DFT results

* ordered Ca0.5Sr0.5ZrO3 [P4/mmm]: DFT (PBEsol) formation energy -3.30 eV per atom
* AlSc2N3 [C2/m]: DFT-LDA formation energy -2.00 eV per atom